monoclinic Ge4SSe2Te [#6] was studied in rVV10, where its mean nearest-neighbour (NN) distance of selenium for a coordination number of 3 equals 2.637 angstrom and its mean nearest-neighbour (NN) distance of tellurium for a coordination number of 3 equals 2.809 angstrom.

Within DFT (PBEsol), the point defect Cu(Mg) in orthorhombic AlGaMgO4 [#74] (1 in 4) is found to have a total spin moment per cell of 0.999 μ_B and a maximum spin magnetic moment on a single atom of 0.608 μ_B.

Within DFT (PBEsol), a 2D sheet of Nb3S3SeTe2 is found to have a mean nearest-neighbour distance of 2.540 angstrom, an out-of-plane distance between the outermost atoms of 3.470 angstrom, a cell parameter a of 5.928 angstrom, a mean nearest-neighbour (NN) distance of selenium for a coordination number of 3 of 2.594 angstrom and a mean nearest-neighbour (NN) distance of tellurium for a coordination number of 3 of 2.803 angstrom.

Within DFT (r2SCAN), Se substituting for S (site 2 of 5) in a sheet of Hf2Zr3S10 (1 in 20) is found to have a valence band maximum below the vacuum level of 6.7 eV.

The point defect Nb(Li)^0 in ilmenite LN (40-atom cell) was studied in DFT (PBE), where its calculated largest Eg near the Fermi energy equals 2.768 eV and its calculated E_gap (HOMO-LUMO) equals 0.048 eV. When undoped LiNbO3 (R3c) is measured, the band gap is 4.0 eV (approximate value).

Within DFT (PBE), the (11-20) face of rhombohedral CdHgTe2 [#160] (9.4 Å film) is found to have a valence band maximum below the vacuum level of 5.1 eV.

Within DFT (LDA), the point defect Br(I) (next to 3 Mn) in rhombohedral I4MnPb [#166] (1 in 16) is found to have a total spin moment per cell of 20 μ_B and a maximum spin magnetic moment on a single atom of 4.777 μ_B.

Within MACE-MPA-0+D3(BJ) (machine-learned potential), the (001) face of monoclinic Cd2IP3 [#15] (11.1 Å film) is found to have a surface energy σ of 0.7 J/m2.

Within PBE+U, tetragonal CdMg2O4Zn [#123] is found to have a volume of 11 Å³ per atom.

monoclinic Ni4Pd [#12] was studied in SevenNet-0 (machine-learned potential), where its arithmetic mean of the Voigt and Reuss shear moduli equals 59.17 GPa, its VRH-averaged elastic modulus E equals 162.7 GPa, its Poisson's ratio (Voigt–Reuss–Hill average) equals 0.374, its longitudinal sound velocity vl (polycrystalline) equals 5.535 km s⁻¹, its isotropic aggregate VS equals 2.481 km s⁻¹ and its Debye temperature (elastic) equals 366.1 K.

tetragonal Al4CoCu [#123] was studied in DFT (PBE), where its density of states N(E) averaged over approximately EF ± 0.4 eV equals 0.456 states/eV per atom.

The point defect Cd(Mg) in cubic CaMg4Y [#216] (1 in 16) was studied in DFT (r2SCAN), where its density of states N(E) averaged over approximately EF ± 0.4 eV equals 0.691 states/eV per atom.

The (001) face of rutile germania [#136] (7.3 Å film) was studied in PBE+D3, where its electron affinity (EA) equals 6.6 eV.

Within PBE+D3(BJ), the point defect In(Ta) in trigonal S3SeTaW [#156] (1 in 4) is found to have a cell parameter a of 3.294 angstrom, a c-axis lattice parameter of 12.19 angstrom, a mean dopant-site bond length (CN = 6) of 2.581 angstrom and a change in cell volume per atom of 2.305 %.

Within SevenNet-l3i5+D3(BJ) (machine-learned potential), monoclinic S5SeTh2 [#6] is found to have a volume of 26 Å³ per atom.

monoclinic BaIP [#9] was studied in DFT (PBE), where its cell parameter a equals 10.14 angstrom, its unit-cell parameter b equals 5.082 angstrom, its c-axis lattice parameter equals 9.662 angstrom, its density equals 4.442 g/cc, its mean nearest-neighbour distance equals 2.874 angstrom and its cell angle beta (conventional cell) equals 117.6 deg.

The point defect H(i)^0 in tetragonal lutetium dihydride [#139] (under -2% of biaxial strain in the (001) plane, 24-atom cell, H-rich) was studied in LAK (remark: doubtful: it includes the strain energy of another functional's geometry), where its formation energy E_f equals -0.2 eV.

The (11-20) face of rhombohedral Ba2F3H [#160] (6.6 Å film) was studied in PBE0@PBE, where its calculated band-gap energy equals 4.6 eV.

The (110) face of B2 CoTi (6.3 Å film) was studied in DFT (PBE), where its vacuum work function equals 4.2 eV.

Within DFT (LDA), the point defect O(C) (site 3 of 3) in hexagonal C5Mo3Ta2 [#187] (6.67% O) is found to have a density of states N(E) averaged over approximately EF ± 0.4 eV of 0.368 states/eV per atom.

trigonal Al2Si2Sr [#164] was studied in DFT (PBEsol), where its volume equals 22 Å³ per atom.

rock salt yttrium mononitride [#225] was studied in DFT (PBEsol), where its cell parameter a equals 4.855 angstrom, its density equals 5.973 g/cc, its mean nearest-neighbour distance equals 2.428 angstrom and its separation of the closest pair of atoms equals 2.428 angstrom. Measurements on it find a = 4.877 Å (NaCl type, 296 K) and a density of 5.89 g/cm³ (X-ray density).

Within DFT (PBEsol), the point defect Ga(Se)^0 in a sheet of gallium(II) selenide (36-atom cell) (remark: doubtful) is found to have a vacuum work function of 4.9 eV.

Within DFT (r2SCAN), the point defect V(Ta)^0 in rhombohedral Li2NbO6Ta [#146] (40-atom cell, from the pure elements) (remark: doubtful: it includes the strain energy of another functional's geometry) is found to have a formation energy E_f of 17.5 eV.